Calculations on O16SbScSn7Ti3 in #1 with r2SCAN yield a bulk modulus K of 66 GPa.